DFT results

Within HSE06, the $\mathrm{La_{Zr}}$ defect in monoclinic ZrO$_{2}$ (space group P2$_{1}$/c, No. 14) (charge +1, spin 1, about C1 symmetry, nucleus: Zr with 7 O at 2.05 to 2.21 Å, 2.05 Å from the atom with the most spin) (remark: a lower, rearranged state exists; the isotropic part is numerically unsure by about 3 MHz; the isotropic part lacks core polarization) is found to have a smallest-magnitude principal value of the ⁹¹Zr hyperfine tensor of 6.16 MHz, a zirconium-91 principal hyperfine coupling (intermediate in magnitude) of 7.21 MHz and an A(⁹¹Zr) principal value (largest in magnitude) of 7.31 MHz. Within HSE06, the $\mathrm{V_{O}}$ defect in HfZrO$_{4}$ (space group Pc, No. 7) (polar orthorhombic phase, Hf and Zr in alternate (001) planes, charge -1, spin 1/2, on the O site with 2 Hf and 2 Zr at a mean 2.19 Å, about C1 symmetry, nucleus: Zr with 6 O at 2.10 to 2.26 Å, 3.33 Å from the atom with the most spin) (remark: hardly checked against measurements for such a metal; much of the isotropic part may be the PAW potential's error; the isotropic part is numerically unsure by about 3 MHz; the orbital term is left out, and may be large; the isotropic part lacks core polarization) is found to have a smallest-magnitude principal value of the ⁹¹Zr hyperfine tensor of 14.3 MHz, a zirconium-91 principal hyperfine coupling (intermediate in magnitude) of 28.3 MHz and an A(⁹¹Zr) principal value (largest in magnitude) of 40.0 MHz.